DFT results

Mg on B's site next to Si on B's site in h-BN (P63/mmc) (at the measured lattice, charge +1, spin 1/2, about C1 symmetry, nucleus: N with 1 B at 1.39 Å, 1 Si at 1.63 Å and 1 Mg at 1.97 Å, 2.6 Å from the atom with the most spin) was studied in r2SCAN on HSE06 geometries, where its quadrupole coupling eQVzz/h of ¹⁴N equals -1.24 MHz and its net spin on the atom (in its Voronoi cell) equals 0.122 electrons.
Within DD-PBE0 on HSE06 geometries, the S_N–Sc_Al center in AlN (charge 0, spin 1/2, about Cs symmetry, nucleus: N with 4 Al at 1.87 to 1.91 Å, 5.34 Å from the atom with the most spin) is found to have a quadrupole coupling eQVzz/h of ¹⁴N of 0.36 MHz and a net spin on the atom (in its Voronoi cell) of 0.004 electrons.
The Nb_Ga defect in GaN (charge 0, spin 1, about C3v symmetry, nucleus: N with 3 Ga at 1.93 Å and 1 Nb at 2.16 Å, 2.16 Å from the atom with the most spin) was studied in r2SCAN on HSE06 geometries, where its quadrupole coupling eQVzz/h of ¹⁴N equals -1.03 MHz and its net spin on the atom (in its Voronoi cell) equals 0.072 electrons.